Within SevenNet-l3i5 (machine-learned potential), Zn3AgSbO6 (No. 167) is found to have an energy of formation of -1.06 eV per atom. SiCO4 (No. 3) was studied in PBE (remark: doubtful: it includes the strain energy of another functional's geometry), where its energy of formation equals -1.77 eV per atom. In2Al2P3As (Amm2) was studied in PET-OMAD-S+D3(BJ) (machine-learned potential), where its energy of formation equals -0.30 eV per atom. Y4As2Te3 (No. 187) was studied in PET-MAD-S 1.6+D3(BJ) (machine-learned potential), where its energy of formation equals -1.18 eV per atom. Within AM05, AlInMn4B4 (No. 65) (remark: doubtful: it includes the strain energy of another functional's geometry) is found to have an energy of formation of -0.25 eV per atom. Within PBE, HfTi2BaO6 (No. 155) is found to have an energy of formation of -2.88 eV per atom. Within r²SCAN, Zn2Th (No. 191) is found to have an energy of formation of -0.30 eV per atom. Within PBEsol, Al4P3As (No. 160) (remark: doubtful: it includes the strain energy of another functional's geometry) is found to have an energy of formation of -0.53 eV per atom. ScLaCdO4 (No. 107) was studied in PBEsol, where its energy of formation equals -2.28 eV per atom. InScS3 (No. 156) was studied in PBE+D3(BJ), where its energy of formation equals -1.18 eV per atom. MnYAs2 (No. 129) was studied in SevenNet-0 (machine-learned potential), where its energy of formation equals -0.83 eV per atom. Within PET-MAD-S 1.6 (machine-learned potential), SrCaF4 (No. 166) is found to have an energy of formation of -4.26 eV per atom.